Simulation summary

1. In2Ga2Sb3As [P3m1]: PET-MAD-S 1.6 (machine-learned potential) volume per atom 30 Å³/atom
2. MgB2C2 [Pnnm, #58]: DSH calculated direct band gap 2.787 eV
3. Zr3FeZn2 [P4/mmm, #123]: r2SCAN volume per atom 18 Å³/atom
4. BaZn [Pm-3m, #221]: PBEsol electron-phonon resistivity at 300 K 23 uOhm cm